First-principles data

formula  space group  system  theory  remark  result
NiSi  #62  free-standing 1.17 nm thick (010) film, 7 atomic layers, with 3.5 H atoms/nm² adsorbed in an ordered layer on the top face, 300 K, current along [100]  RPBE on rescaled r2SCAN geometries  not checked against measurements  ballistic conductance per unit width for a Fermi level shift of -0.2 eV 6.63 G₀/nm; ballistic conductance per unit width for a Fermi level shift of -0.1 eV 7.32 G₀/nm; ballistic conductance per unit width for a Fermi level shift of +0.1 eV 7.94 G₀/nm; ballistic conductance per unit width for a Fermi level shift of +0.2 eV 7.98 G₀/nm
CoSi2  #225  free-standing 1.24 nm thick (100) film, 9 atomic layers, both faces Si-terminated, with 7.1 F atoms/nm² adsorbed in an ordered layer on the top face, 300 K, current along [011]  RPBE on rescaled r2SCAN geometries  not checked against measurements  ballistic conductance normalised to width 12.5 G₀/nm; area-specific ballistic conductance G_bal/A 0.771 ×10¹⁵ S/m²; Sharvin conductance per unit area relative to the bulk value 0.985; relative conductivity σ/σ_bulk (constant-τ approximation, same τ for both) 0.763; fraction of the adsorbate-free film's ballistic conductance along the same lattice direction 0.904
TaP  I41md  free-standing 0.5 nm thick (100) film, 3 atomic layers, 300 K, current along [001]  RPBE on rescaled r2SCAN geometries  not checked against measurements  ballistic conductance normalised to width 1.58 G₀/nm; area-specific ballistic conductance G_bal/A 0.244 ×10¹⁵ S/m²; Sharvin conductance per unit area relative to the bulk value 10.2; relative conductivity σ/σ_bulk (constant-τ approximation, same τ for both) 5.56; majority-spin fraction of the ballistic conductance 60 %
NiSi2  #225  free-standing 1.79 nm thick (100) film, 13 atomic layers, both faces Si-terminated, 300 K, current along [001]  RPBE on rescaled r2SCAN geometries  not checked against measurements  ballistic conductance normalised to width 15.9 G₀/nm; area-specific ballistic conductance G_bal/A 0.673 ×10¹⁵ S/m²; Sharvin conductance per unit area relative to the bulk value 1.18; relative conductivity σ/σ_bulk (constant-τ approximation, same τ for both) 1.11
Ru  #194  free-standing 1.22 nm thick (11-20) film, 9 atomic layers, 300 K, current along [1-100]  r²SCAN  not checked against measurements; magnetic here, unlike the bulk, perhaps spuriously; functionals differ widely on its moments  ballistic conductance normalised to width 11.9 G₀/nm; area-specific ballistic conductance G_bal/A 0.755 ×10¹⁵ S/m²; Sharvin conductance per unit area relative to the bulk value 0.537; relative conductivity σ/σ_bulk (constant-τ approximation, same τ for both) 0.217; majority-spin fraction of the ballistic conductance 50 %
MoP  #187  free-standing 1.11 nm thick (0001) film, 7 atomic layers, both faces Mo-terminated, 300 K, current along [11-20]  r²SCAN  not checked against measurements  ballistic conductance per unit width for a Fermi level shift of -0.2 eV 11.5 G₀/nm; ballistic conductance per unit width for a Fermi level shift of -0.1 eV 10.3 G₀/nm; ballistic conductance per unit width for a Fermi level shift of +0.1 eV 6.70 G₀/nm; ballistic conductance per unit width for a Fermi level shift of +0.2 eV 8.30 G₀/nm
Ir  #225  free-standing 2.31 nm thick (100) film, 12 atomic layers, 300 K, current along [011]  RPBE on rescaled r2SCAN geometries  not checked against measurements  ballistic conductance normalised to width 48.6 G₀/nm; area-specific ballistic conductance G_bal/A 1.62 ×10¹⁵ S/m²; Sharvin conductance per unit area relative to the bulk value 0.810; relative conductivity σ/σ_bulk (constant-τ approximation, same τ for both) 0.664
TaN  #187  free-standing 0.44 nm thick (11-20) film, 3 atomic layers, 300 K, current along [1-100]  PBEsol on rescaled r2SCAN geometries  not checked against measurements  ballistic conductance per unit width for a Fermi level shift of -0.2 eV 4.09 G₀/nm; ballistic conductance per unit width for a Fermi level shift of -0.1 eV 4.04 G₀/nm; ballistic conductance per unit width for a Fermi level shift of +0.1 eV 3.71 G₀/nm; ballistic conductance per unit width for a Fermi level shift of +0.2 eV 3.32 G₀/nm